Calculated properties

substitutional Ta on the Ti site in amorphous TiN (sample mean, one value per site) was studied in PBEsol on r2SCAN geometries (remark: not checked against measurements; a learned potential made the glass; sites were chosen for an easy hop of the host's atom), where its impurity–vacancy binding energy with a neighboring V_Ti (positive values mean attraction) equals 0.06 eV, its migration barrier into a neighboring Ti vacancy equals 2.10 eV and its Q − Q_self for the vacancy hop, with Ti as the self-diffusing atom (barrier difference less binding) equals 0.55 eV.
Within r2SCAN+rVV10, scandium-doped wurtzite GaN (33.3% of cation sites) ((0001) film, 0% epitaxial strain, one Ga32Sc16N48 SQS supercell) is found to have a density (ρ) of 5.124 g/cm^3, an effective polar phonon frequency for E ⊥ c of 540 cm-1 and an effective polar-mode frequency along the c-axis of 468 cm-1.
Within optB88-vdW//rev-vdW-DF2, the reaction Ru(CH2CHCHCH2)(PhEt)* → Ru(PhEt)* + CH2CHCHCH2* on Ru(0001) precovered with 7.5 H per nm² (1.59 nm² cell, PhEt: ethylbenzene) (remark: the same calculation in rev-vdW-DF2 missed its lab check on clean surfaces' barriers; the barrier may be far too high, as the path may not begin at the reactant's lowest pose; DFT didn't follow the whole path) is found to have an ETS − EIS, with the adsorbed reactant as initial state of 1.04 eV, a transition-state energy relative to the gas-phase reactant of -2.00 eV and an ETS(covered) − ETS(clean), both relative to the gas phase of 0.66 eV.
Ti(CH3CH(CH2)CH3)F3 adsorbed on Al-terminated γ-TiAl(110) was studied in optB88-vdW//rev-vdW-DF2 (remark: the same calculation in rev-vdW-DF2 missed its lab check), where its ΔEf [Ti(s), CH4(g), HF(g), H2(g) reference] equals -4.56 eV.
Within RPBE//rev-vdW-DF2, CH3C(CH)O* + O* -> CH3C(C)O* + OH* on Mo (110) (remark: not checked against measurements) is found to have a reaction energy with each species adsorbed separately of 0.78 eV.
Within LAK on r2SCAN geometries, an O atom (bonded to 2 In and 2 Ga; 2.62 Å from the defect) at an O vacancy holding one H (charge -1; as H on metal; the missing O was bonded to 2 In and 2 Ga; nearest metals Ga at 1.8 Å, Ga at 2.2 Å, In at 2.3 Å, In at 2.3 Å and Ga at 3.4 Å) in amorphous In-Ga-Zn-O (In:Ga:Zn = 4:1:1) (remark: such values missed their lab check; a learned potential made the glass; the structure isn't a minimum in HSE06; it may ionize in a larger cell; metals trap two of the electrons, and in HSE06 such forms are almost never as stable as charge +1) is found to have a ¹⁷O quadrupolar coupling constant C_Q of 2.68 MHz.
interstitial O near the interface of amorphous Al2O3 on amorphous InGaZnO4 (5.3 Å into the amorphous InGaZnO4 from interface 2, bonded to 1 Ga + 1 O + 1 Zn at charge +2, bonded to 1 Ga + 2 In at charge -2) was studied in TASK (remark: one site in one model; not converged with the cell's size; its depth differs with its charge; the same calculation in HSE06 missed its lab check), where its effective electron correlation energy, U_eff, of the defect in charge state -1 equals -0.56 eV.
Within rev-vdW-DF2, the acac* → CH3CCHC(CH3)O* + O* step on the Al/Rh-terminated (110) facet of RhAl (acac: acetylacetonate) is found to have a TS C···O distance (bond cleavage) of 1.95 angstrom, an abs(ν_imag) at the TS, rigid slab of 349 cm-1, a total net Bader charge of the adsorbed species in the TS geometry of -2.08 e and a ZPE correction to the forward barrier of -0.06 eV.
Within B2GP-PLYP-D3(BJ)//ωB97X-D3(BJ), the gas-phase dissociative ionization e⁻ + InH(OMe) → InH⁺ + OCH3 + 2 e⁻ (remark: not checked against measurements) is found to have a thermochemical threshold at 0 K of 9.78 eV.
Within RPBE//rev-vdW-DF2, AlH(CH3)2 adsorbed on CoAl(110) exposing both Al and Co atoms (remark: the same calculation in rev-vdW-DF2 missed its lab check; some starts fell apart, so it may be short-lived) is found to have a ΔE_ads (negative for stable adsorption) of -1.82 eV and a formation energy with Al(s), CH4(g) and H2(g) as reference states of 0.00 eV.
gaseous Rh(Me-amd)2 (name: bis(N,N'-dimethylacetamidinato)rhodium) was studied in ωB97M-V//ωB97X-D3(BJ), where its proportion of Rh 4d character in the vertically ionised molecular orbital equals 78 %, its proportion of Rh 5s character in the vertically ionised molecular orbital equals 16 %, its proportion of N 2p character in the vertically ionised molecular orbital equals 4 % and its root-mean-square radius of the orbital emptied on vertical ionisation equals 1.2 angstrom.
Within r²SCAN, C trapped at a vacancy of Al in AuAl2 [Fm-3m] (C next to 4 Al and 1 Au, host Au displaced off the lattice sites) is found to have a q_Bader(C) of -2.43 e and a C Bader volume of 20.0 Å3.
the MoF4⁻ + NH2⁺ ion-pair channel of gas-phase MoF4(NH2) under electron impact was studied in ωB97M-V//ωB97X-D3(BJ) (remark: not checked against measurements), where its thermochemical threshold at 0 K equals 11.59 eV.
Within RPBE//rev-vdW-DF2, Co–CO bond cleavage in adsorbed Co(CO), giving Co* + CO*, on Co(0001) (remark: the top lies below the separated reactants or products) is found to have an ETS − EIS, with the adsorbed reactant as initial state of -0.03 eV.
An Al atom (in C4H10Al; bonded to 2 C, and to Ge of the surface) of reacted AlEt3 (split into C4H10Al (on Ge) and C2H5 (on Si)) on dimerized (100) surface of Si0.5Ge0.5 with (2×1) periodicity and one hydrogen atom adsorbed on each dimer atom (adsorption density 0.82 nm⁻²) was studied in HSE06 ΔSCF on r2SCAN+rVV10 geometries (remark: its lab check passed, but had no case like this; one random arrangement of the alloy; its calibration, in a metal, may not carry over; other products may be lower), where its aluminum 2p3/2 ionisation energy referred to the adsorbate-free surface's vacuum level after calibration against a single measured line equals 77.89 eV.
Ta(CH3)3Cl2 on the Si-terminated (10-12) surface of TaSi2 was studied in rev-vdW-DF2 (remark: this method missed its lab check on binding energies), where its harmonic Gibbs free energy of adsorption at 10 Pa and 200 °C equals 0.52 eV, its harmonic Gibbs free energy of adsorption at 10 Pa and 300 °C equals 0.87 eV and its harmonic Gibbs free energy of adsorption at 10 Pa and 400 °C equals 1.22 eV.
A Zn atom (bonded to 4 O; 3.38 Å from the defect) at an O vacancy holding one H (charge +1; as H on metal; the missing O was bonded to 1 In and 3 Zn; nearest metals Zn at 1.9 Å, In at 1.9 Å, Zn at 2.1 Å, Zn at 2.6 Å and Zn at 3.3 Å) in amorphous In-Zn-O with In:Zn = 1:1 was studied in r²SCAN (remark: not checked against measurements; a learned potential made the glass; without the cell's charged background, about 0.2 eV higher per unit of positive charge; with the core hole its sign may differ), where its Zn 1s binding energy shift in the initial-state approximation, relative to the Zn mean in the pristine film equals -0.13 eV and its initial-state Zn 1s core-level shift (CLS) from the same atom's binding energy in the pristine structure equals 0.38 eV.
Within transition-state theory on PBE0-D3(BJ), the gas-phase reaction PH2(NMe2) → PH + HNMe2 (remark: not checked against measurements; the saddle lies below the separated products; the products need a change of spin) is found to have a log10[k∞(200 °C)/s⁻¹] of -9.9, a log10[k∞(300 °C)/s⁻¹] of -5.9 and a log10[k∞(400 °C)/s⁻¹] of -3.0.
Within r2SCAN-D4//PBE0-D3(BJ), the gas-phase reaction SiPh(OMe)3 + H2O → SiPh(OH)(OMe)2 + MeOH (remark: not checked against measurements) is found to have an enthalpy of reaction at 298 K of 2.6 kJ mol⁻¹.
Within PBE0-D3(BJ)//ωB97X-D3(BJ), the gas-phase dissociative electron attachment e⁻ + MeCH=NH → HCNH + CH3⁻ (parent molecule: ethanimine) (remark: not checked against measurements) is found to have a thermochemical threshold at 0 K of 3.84 eV.
the gas-phase dissociative electron attachment e⁻ + InMe(OMe) → InMe⁻ + OCH3 was studied in PBE0-D3(BJ)//ωB97X-D3(BJ) (remark: not checked against measurements), where its thermochemical threshold at 0 K equals 1.54 eV.
ZrO2:(Y,Ta) in the polar Pca2₁ phase, on 12.5% and 12.5% of cation sites respectively (fully relaxed, single Zr24Y4Ta4O64 SQS) was studied in LDA (remark: not checked against measurements), where its Hill bulk modulus, BH equals 215 GPa and its Hill average of the shear modulus, μH equals 105 GPa.
Within PBEsol, polar orthorhombic ZrO2 (space group Pca2₁) ((111) film, ε_biax = -2%, homogeneous ferroelectric switching, oxygen-crossing path, Pbcm intermediate structure) (remark: not checked against measurements) is found to have a polarization switching barrier of 119.5 meV per formula unit and a ferroelectric polarization Ps along c, half of the total reversal 2P_s of 64.1 μC cm⁻².
Within transition-state theory on optB88-vdW//r2SCAN+rVV10, the reaction [C2H5O]* + HfI4 → I* + [C2H5O]HfI3 at a full inhibitor layer of ethanol (bound by EtOH → C2H5O* + ½ H2; 6.7 per nm²) on bare W(110) (1.48 nm² cell, gas at 10 Pa) (remark: not checked against measurements; a lower path may exist; from a constrained structure, not a true saddle; the separated products may be too high; with estimated vibrations) is found to have a common logarithm of the net per-site reaction rate in s⁻¹ at 150 °C, competition from other reactions ignored of -4.6, a common logarithm of the net per-site reaction rate in s⁻¹ at 250 °C, competition from other reactions ignored of -4.1 and a common logarithm of the net per-site reaction rate in s⁻¹ at 350 °C, competition from other reactions ignored of -3.7.
Within harmonic transition-state theory on optB88-vdW//rev-vdW-DF2, CH2CHCCH* → CH2CHCC* + H* on Cu(111) (remark: the same calculation in rev-vdW-DF2 missed its lab check on barriers) is found to have a 200 °C forward rate constant, log10(k/s⁻¹) of 0.2, a 300 °C forward rate constant, log10(k/s⁻¹) of 2.7, a 400 °C forward rate constant, log10(k/s⁻¹) of 4.5, a log10(k_rev/s⁻¹) at 300 °C, per site at unit coverages of 4.3 and a log10 of the reactive sticking coefficient at 300 °C of -3.6.
the gas-phase dissociative ionization e⁻ + InMe3(NH3) → InMe2(NH3) + CH3⁺ + 2 e⁻ was studied in CCSD(T)//ωB97X-D3(BJ) (remark: not checked against measurements), where its thermochemical threshold at 0 K equals 12.65 eV.
Within a collision-limit estimate on PBE0-D3(BJ), the gas-phase reaction RhCp(C2H4)2 → Rh(C2H4)2 + Cp (remark: not checked against measurements) is found to have a log₁₀ of the upper-bound high-pressure-limit rate coefficient in s⁻¹ at 200 °C of -16.4, a log₁₀ of the upper-bound high-pressure-limit rate coefficient in s⁻¹ at 300 °C of -10.1 and a log₁₀ of the upper-bound high-pressure-limit rate coefficient in s⁻¹ at 400 °C of -5.6.
The oxygen-oxygen pair (O_i–O_i) in monoclinic gallium oxide (charge +1, spin 1/2, about C1 symmetry, nucleus: O with 1 O at 1.31 Å and 2 Ga at 2.03 to 2.08 Å, 1.31 Å from the atom with the most spin) was studied in DD-PBE0 on HSE06 geometries (remark: this charge is never the stable one), where its ¹⁷O hyperfine coupling (Axx + Ayy + Azz)/3 equals -43.5 MHz, its uniaxial hyperfine constant b of the oxygen-17 nucleus (A∥ = a + 2b) equals -73.4 MHz, its ¹⁷O quadrupolar coupling constant CQ equals -13.1 MHz and its N↑ − N↓ in the atom's Voronoi cell equals 0.397 electrons.
aqueous Sc(OH)2(H2O)-NHSc(OH)2(H2O) (before any attack on the bond shown by the dash, its lowest tautomer has a proton moved) was studied in B3LYP-D4/C-PCM, where its Sc–N_LG distance (LG: leaving group) equals 2.185 angstrom.
O-site vacancy in 2:1 Ga:Zn amorphous oxide (cation atomic ratio) (168-atom model no. 7, EF = E_CBM, chemical potential from ½O2) was studied in HSE06 (remark: a learned potential made the glass; not checked against measurements; corrected for the glass's own relaxation), where its lowest defect formation energy over all sites, charge state +2 equals 2.93 eV.
adsorbed cyclo-C(CHCH2)CHCHCHCH on the (211) surface of rhodium was studied in optB88-vdW//rev-vdW-DF2 (remark: the same calculation in rev-vdW-DF2 missed its lab check), where its formation energy relative to CH4(g) and H2(g) equals 4.90 eV.
the reaction Mo((CH3)3CN)2(N(CH3)2)2* → Mo(CH3C(CH2)(CH3)N)((CH3)3CN)(N(CH3)2)2* + H* on Si-terminated Mo3Si(110) was studied in RPBE//rev-vdW-DF2, where its transition-state energy relative to the gas-phase reactant equals 1.88 eV.